## Cd3Hg2ZnTe6 in P1, phosphorus-for-tellurium substitution (site 6 of 6), 1 in 18
GAM results
calculated widest gap near the Fermi level: 0.354 eV
calculated gap between filled and empty levels: 0.000 eV

## Y8GeAs4S3 in R-3m, Sb substituting for As (site 2 of 2), 1 in 8
DFT (r2SCAN) results
density of states within about 0.4 eV of the Fermi level: 0.227 states/eV per atom